When wurtzite BeS (P63mc) is calculated with a fit to the RPA's screening (on r²SCAN's bands), the inverse range of the screening is 1.33 Å⁻¹.